Computed values

Task: estimate the DFT-PBEsol result for SrAl2Te4 (space group P4/nbm) (remark: doubtful).
Answer: total (electronic + ionic) dielectric constant 12

Q: What does DFT-PBEsol give for La2ScAlO6 (space group R-3, #148)?
A: The total (electronic + ionic) dielectric constant is 34.

Q: What does DFT-PBEsol give for Cs2PtIClBr2 (space group Pm, #6)?
A: The total (electronic + ionic) dielectric constant is 6.

Task: estimate the DFT-PBEsol result for Al5GaP5As (space group P1, #1).
Answer: total (electronic + ionic) dielectric constant 11

Task: estimate the DFT-PBEsol result for NaLi2Lu3Rh3Sb3 (space group Imm2, #44) (remark: doubtful).
Answer: total (electronic + ionic) dielectric constant 29

Task: estimate the DFT-PBEsol result for YAgSe2 (space group P2/m, #10).
Answer: total (electronic + ionic) dielectric constant 16

Q: What does DFT-PBEsol give for Li2PbGeCl6 (space group R3, #146)?
A: The total (electronic + ionic) dielectric constant is 18.

Task: estimate the DFT-PBEsol result for Rb2OsO4 (space group I-42m, #121).
Answer: total (electronic + ionic) dielectric constant 5

Q: What does DFT-PBEsol give for MgSnN2 (magnesium tin nitride) (space group I-42d, #122) (remark: doubtful)?
A: The total (electronic + ionic) dielectric constant is 10.

Q: What does DFT-PBEsol give for rock-salt MgS (space group Fm-3m)?
A: The total (electronic + ionic) dielectric constant is 15.
In experiments on it, the static permittivity is 11 (rock salt).

Task: estimate the GAM result for AgAlSeS (space group I212121, #24).
Answer: total (electronic + ionic) dielectric constant 9

Task: estimate the GAM result for Sc2AlInN4 (space group Pm, #6).
Answer: total (electronic + ionic) dielectric constant 13